When the (Al_Hf–Lu_Hf) defect complex in monoclinic HfO₂ (P2₁/c) is calculated with DFT-HSE06 (remark: the host may rearrange around Al_Hf–Lu_Hf(0)), the metastable (-/0) charge transition level above the VBM is 1.34 eV and the metastable (-/0) charge transition level below the CBM is 4.35 eV.
When the (Ge_Zr–Fᵢ) defect complex in monoclinic ZrO₂ (P2₁/c) is calculated with DFT-r2SCAN (remark: Ge_Zr–F_i can rearrange into a lower defect), the metastable (0/+) charge transition level above the VBM is -0.41 eV, the metastable (2-/-) charge transition level above the VBM is 3.52 eV and the metastable (3-/2-) charge transition level above the VBM is 2.86 eV.